r2SCAN+D3(BJ) run on C1 Mo2 N1 Zr2 (P2/m) finished: elastic Debye temperature = 517.3 K
DFT (PBEsol) run on B4 Ta1 Ti1 (Pmma), (2,2) superlattice finished: elastic Debye temperature = 867.0 K